Calculated properties

compound  system  method  remark  initial-state O 1s binding-energy shift (relative to its element's mean in the defect-free film) [eV]  initial-state O 1s binding-energy shift (relative to the same atom without the defect) [eV]
amorphous form of InGaZnO4  O atom (bonded to 1 Ga and 3 Zn; 2.96 Å from the defect) at an O vacancy holding one H (charge +1; as H on metal; the missing O was bonded to 2 In, 1 Ga and 1 Zn; nearest metals Ga at 1.7 Å, In at 2.4 Å, Zn at 2.6 Å, In at 2.8 Å and Zn at 3.2 Å)  r2SCAN  not checked against measurements; a learned potential made the glass; without the cell's charged background, about 0.2 eV higher per unit of positive charge; with the core hole its sign may differ  0.41  -0.05
amorphous form of In2O3  O atom (bonded to 4 In; 3.00 Å from the defect) at an O vacancy (charge 0; the missing O was bonded to 4 In; nearest metals In at 1.8 Å, In at 2.0 Å, In at 2.6 Å, In at 3.0 Å and In at 3.7 Å)  r2SCAN  not checked against measurements; a learned potential made the glass; it may ionize in a larger cell; with the core hole its sign may differ  0.59  0.08
amorphous In-Ga-Zn-O (In:Ga:Zn = 4:2:3)  O atom (bonded to 4 In; 2.52 Å from the defect) at interstitial H (charge -1; as H on metal; nearest metals In at 1.9 Å, In at 1.9 Å, Ga at 2.8 Å, Ga at 2.9 Å and In at 3.2 Å)  r2SCAN  not checked against measurements; a learned potential made the glass; usually not the lowest form at this charge; without the cell's charged background, about 0.2 eV higher per unit of positive charge; with the core hole its sign may differ  0.20  -0.24
amorphous form of Ga2O3  O atom (bonded to 3 Ga; 3.58 Å from the defect) at interstitial H (charge -1; as H on metal; nearest metals Ga at 1.7 Å, Ga at 1.8 Å, Ga at 2.6 Å, Ga at 3.2 Å and Ga at 3.4 Å)  r2SCAN  not checked against measurements; a learned potential made the glass; usually not the lowest form at this charge; without the cell's charged background, about 0.2 eV higher per unit of positive charge; with the core hole its sign may differ  0.34  0.06